Computed values

HSE06 run on interstitial H in loosely packed, low-density amorphous InGaZnO4 (4.75 g/cm³), site-averaged (3 sites) with 1 Ga + 1 Zn in the surrounding shell (remark: a learned potential made the glass; not checked against measurements; in r2SCAN it would probably ionise first at some sites) finished: lowest single-hop barrier (charge -1, H moves among the metals) = 0.70 eV